Simulation summary

Compound  Symmetry  System  Theory  Remark  Result
AlCo8TaTi2  Pmm2  Zr at the Ti position (Zr_{Ti}) (next to 2 Al, 12 Co and 2 Ti), 1 in 4  DFT-r2SCAN  doubtful  lattice constant a 4.739 Å; lattice constant b 4.742 Å; c-axis length 6.705 Å; doped-site bond distance d_avg, averaged over the 16 nearest neighbours 2.843 Å; relative change in volume per atom 1.612 %
WMoTiO9  P4mm  -  DFT-r2SCAN  -  lattice constant a 3.788 Å; c-axis length 11.75 Å; ρ_calc 4.643 g/cc; mean nearest-neighbor separation 1.834 Å; mean separation ⟨d⟩ between titanium and its 5 closest neighbors 1.886 Å